Simulation summary

| Crystal | Space group | Case | Theory | Remark | Result |
|---|---|---|---|---|---|
| wurtzite InSb | P6₃mc | (101̄0)-oriented surface, film 12.1 angstroms in thickness | PBEsol+D3(BJ) | doubtful: it includes the strain energy of another functional's geometry | surface energy per unit area 0.58 J m-2 |
| molybdenum ruthenium iridium oxide MoRu₂IrO₈ | Pm | - | PBEsol | doubtful: the cell isn't fully relaxed | formation energy from the elements -1.29 eV atom⁻¹ |
| SnGe7Si4 | P3m1 | neutral Si vacancy (site 3 of 4), 48-atom cell | optB86b-vdW | - | calculated energy separation between the highest filled and lowest empty states 0.000 eV |
| hafnium niobium nitride HfNbN₂ | C2/m | (010)-oriented surface, film 7.7 angstroms in thickness | r2SCAN | doubtful: it includes the strain energy of another functional's geometry | surface energy per unit area 2.59 J m-2 |
| tungsten sulfide WS₂ | P6₃/mmc | 2D slab, number of layers: 4 | rev-vdW-DF2 | - | orientationally averaged effective hole mass (harmonic average) 0.624 mₑ |
| Li2MnO2F | Cc | - | LDA+U | - | net magnetization 0.67 μB per atom |
| InAlS3 | R32 | - | PET-OMAD-S (machine-learned potential) | - | C44 30.98 GPa; maximum zone-centre vibrational frequency of the computational cell 368.2 cm^-1; VRH Poisson's ratio 0.322; longitudinal wave speed c_L in a polycrystal 5.803 km/s; S-wave velocity of the polycrystalline material 2.973 km/s; Debye temperature (elastic) 368.5 K |
| intermetallic CuAl₂ | Cmmm | - | PBE | - | D(E) averaged from about 0.4 eV below to about 0.4 eV above E_F 0.347 states/eV per atom |
| MgGeN2 | R3m | - | PBEsol | - | C33 300.0 GPa; C44 51.83 GPa; VRH Poisson's ratio 0.284; longitudinal wave speed c_L in a polycrystal 7.300 km/s; S-wave velocity of the polycrystalline material 4.011 km/s; Debye temperature (elastic) 581.8 K |
| barium silver sulfide BaAg₂S₂ | P3̄m1 | - | PBE | - | calculated band gap E_g 0.85 eV |
| ordered Ga₀.₂₅Sc₀.₇₅N | Pmmm | point defect V(N)[0] (site 2 of 3), 32 atoms/cell | WC | - | calculated largest gap near E_F 0.260 eV; calculated energy separation between the highest filled and lowest empty states 0.000 eV |
| intermetallic PtCo₂Ni | P3m1 | point defect Fe(Pt), dopant: Fe, 25% | LDA | - | D(E) averaged from about 0.4 eV below to about 0.4 eV above E_F 1.056 states/eV per atom; spin polarisation near the Fermi level -46.86 %; total spin magnetic moment of the cell 19.06 μ_B; largest atomic spin magnetic moment 2.549 μ_B |
| Ruddlesden-Popper SnBa₂O₄ | I4/mmm | (001)-oriented surface, film 13.3 angstroms in thickness | PBEsol | - | E_vac − E_VBM 3.78 eV |
| tungsten molybdenum sulfide W₂MoS₆ | Cm | point defect V(S)[0] (site 5 of 6), 36 atoms per supercell, pure elements as reference | rVV10 | - | formation enthalpy 3.11 eV |
| TaNbO5 | Pm | Cl substituting for O (site 2 of 5), 5% Cl | PBEsol | - | a-axis length 3.835 Å; lattice parameter b 3.896 Å; c-axis lattice parameter 6.909 Å; average distance from the impurity site to the 2 nearest atoms 2.423 Å; relative change in mean atomic volume 0.737 % |
| intermetallic NiZnSn₂ | - | slab cut parallel to the (101̄0) plane, about 7 Å thick, with indium in place of the outermost tin | MS2 | doubtful | D(E) averaged from about 0.2 eV below to about 0.2 eV above E_F 0.526 states/eV per atom |